DFT results

Task: estimate the DFT (r2SCAN) result for tetragonal Pd6Pt2Al (space group No. 136).
Answer: shortest Pt–Al bond length 2.70 Å, shortest Pd–Pt bond length 2.71 Å and shortest Pd–Al bond length 2.73 Å